DFT results

With r2SCAN+rVV10, we obtain for a SnZnCu₂Te₃Se(001) slab in #8 (outermost layer a half-occupied layer of Cu, subsurface TeSe) a vacuum work function of 4.79 eV. With DFT (r2SCAN), we obtain for a La₁₀Si₈O₃(112̄0) slab in #191 (outermost layer a half-occupied layer of Si, subsurface 2 La) a vacuum work function of 3.10 eV. With DFT (r2SCAN), we obtain for a C15 Fe₂Y(100) slab (outermost layer a half-occupied layer of Y, subsurface 2 Fe) a vacuum work function of 3.15 eV. Calculations on the (100) surface of La2RuIr3P4 in P-4m2 (ending in LaIr2P2 over LaRuIrP2) with DFT (r2SCAN) yield a vacuum work function of 3.95 eV. With DFT (r2SCAN), we obtain for a Ba₁₄Li₅Na₁₁N₆(111) slab in #216 (outermost layer 3 Na, subsurface 3 Li) a vacuum work function of 2.49 eV. Calculations on the (111) surface of Ti6Pt7Al16 in Fm-3m (ending in 3 Ti over 3 Al) with DFT (r2SCAN) yield a vacuum work function of 4.31 eV. Calculations on a Co₄FeMn₃(101) slab in #123 (outermost layer a half-occupied layer of Fe, subsurface Co) with DFT (r2SCAN) yield a vacuum work function of 3.92 eV. With DFT (r2SCAN), we obtain for a Ga₂PtSc(021) slab in #63 (outermost layer Sc, subsurface 2 Ga) a vacuum work function of 3.92 eV. Calculations on the (101) surface of Gd5In3O in I4/mcm (ending in In over 3 Gd) with DFT (r2SCAN) yield a vacuum work function of 3.57 eV. With DFT (r2SCAN), we obtain for an AlCoMn₂(100) slab in #216 (outermost layer MnAl, subsurface MnCo) a vacuum work function of 3.99 eV. With DFT (r2SCAN), we obtain for an AuCu₃Ba₂Sb₄(001) slab in #115 (outermost layer Ba, subsurface Sb) a vacuum work function of 2.06 eV. Calculations on a BaN₂(001) slab in #15 (outermost layer N, subsurface N) with DFT (r2SCAN) yield a vacuum work function of 3.65 eV. Calculations on the (100) surface of Hf2Co3Si4 in Pbcn (ending in Si over Hf) with DFT (r2SCAN) yield a vacuum work function of 4.28 eV. With DFT (r2SCAN), we obtain for a Mn₂SmSi₂(103) slab in #139 (outermost layer Mn, subsurface Si) a vacuum work function of 3.82 eV. With DFT (r2SCAN), we obtain for an Al₇CuLaCa(001) slab in #99 (outermost layer Ca, subsurface Al) a vacuum work function of 2.44 eV. With DFT (r2SCAN), we obtain for the (101) surface of Zr2Cu in I4/mmm (ending in Zr over Zr) a vacuum work function of 3.54 eV. With DFT (r2SCAN), we obtain for a Sn₄Pd₂CaSr(100) slab in #38 (outermost layer a half-occupied layer of Sn, subsurface Sn and CaPd) a vacuum work function of 4.48 eV. With DFT (r2SCAN), we obtain for the (10-10) surface of SmCuSi in P63/mmc (ending in half a plane of Sm over CuSi) a vacuum work function of 2.07 eV. With DFT (r2SCAN), we obtain for a Cr3Si-type AlNb₃(111) slab (outermost layer Al, subsurface 3 Nb) a vacuum work function of 3.98 eV. Calculations on a CsCl-type CuSc(111) slab (outermost layer a half-occupied layer of Cu, subsurface Sc) with DFT (r2SCAN) yield a vacuum work function of 3.14 eV. With DFT (r2SCAN), we obtain for an Al₄AuPdCa₂(100) slab in #38 (outermost layer a half-occupied layer of Al, subsurface Al and CaPd) a vacuum work function of 3.94 eV. Calculations on the (10-10) surface of FeTa3S6 in P6322 (ending in Ta2S4 over FeTa2S4) with DFT (r2SCAN) yield a vacuum work function of 4.38 eV. With DFT (r2SCAN), we obtain for the (011) surface of Y2Co2Cu in Immm (ending in half a plane of Cu over Co) a vacuum work function of 3.51 eV. With DFT (r2SCAN), we obtain for a Ru₂PrP₂(001) slab in #139 (outermost layer Pr, subsurface P) a vacuum work function of 2.84 eV.